{"compound": "gallium antimonide (GaSb)", "system": "substitutional Sn on the Sb site, charge -1", "method": "DFT-PBEsol", "Sn-Ga bond length (4 nearest Ga atoms) [Å]": 2.59}